Computed values

PBE+D3(BJ) gives monoclinic SnTiTe4 (#10) (under uniaxial strain of +2% in the [010] direction) a lattice constant a of 6.132 Å, a lattice constant b of 3.906 Å, a lattice constant c of 7.247 Å, a density of 6.482 g/cm³, a mean distance to the nearest neighbour of 2.796 Å and a shortest distance from Ti to its first shell of neighbours of 2.745 Å.
LDA gives a 2D slab of indium monoselenide (biaxial strain ε_∥ = +2%) (remark: without LO-TO splitting) a highest zone-center phonon of 225 cm-1.
PBE+D3(BJ) gives TaMo3S6Se2 (Pm) (-1% biaxial strain in the (001) plane) a longest distance from Ta to its first shell of neighbours of 2.559 Å and a strain normal to the (001) plane of 0.335 %.
GGA-PBEsol gives MnCoPtNi (Pmmm) (-1.5% biaxial strain in the (100) plane) (remark: doubtful) a magnetic moment of 1.08 μB/atom.